Compound & Space group & System & Functional & Result \\
\hline
rock salt titanium(III) nitride & Fm-3m & - & GGA-PBE & mean density of states in a window of roughly ±0.4 eV centred on E_F 0.433 states/eV per atom \\
hexagonal perovskite barium vanadium trisulfide & - & - & r²SCAN & mean density of states in a window of roughly ±0.4 eV centred on E_F 0.477 states/eV per atom; near-E_F spin polarization 85.99 %; largest on-site spin moment 1.252 μB \\
A15 Nb3Al & Pm-3n & Fe substituting for Al, 1 in 8 & r²SCAN & mean density of states in a window of roughly ±0.4 eV centred on E_F 1.068 states/eV per atom \\
V2Al5 & P4/mbm & - & GGA-PBE & mean density of states in a window of roughly ±0.4 eV centred on E_F 0.596 states/eV per atom \\
RuCu3Al8 & C222 & Zn substituting for Cu (site 2 of 3), 1 in 9 & GGA-PBEsol & mean density of states in a window of roughly ±0.4 eV centred on E_F 0.389 states/eV per atom \\
Ti2Pd3 & Cmcm & Ag_{Pd} (next to 4 Pd and 8 Ti), with 16.7% silver & GGA-PBE & mean density of states in a window of roughly ±0.4 eV centred on E_F 0.900 states/eV per atom \\
Cu3Au-type PtCu3 & - & Zn_{Pt}, 1 out of 8 & r²SCAN & mean density of states in a window of roughly ±0.4 eV centred on E_F 0.316 states/eV per atom \\
ZrGa2-type TiAl2 & - & - & LAK & mean density of states in a window of roughly ±0.4 eV centred on E_F 0.431 states/eV per atom \\